First-principles data

| Crystal | System | Method | Mean qB(Mg) [e] | Mean qB(Hf) [e] | Mean qB(Zr) [e] | Mean qB(O) [e] |
|---|---|---|---|---|---|---|
| polar orthorhombic (Pca21) Hf0.5Zr0.5O2 with Mg on 3.12% of the cation sites and compensating vacancies on 1.56% of the O sites | (111) film at -3% biaxial strain, one quasi-random Zr16Hf15MgO63 cell | r²SCAN+rVV10 | 1.76 | 2.72 | 2.68 | -1.36 |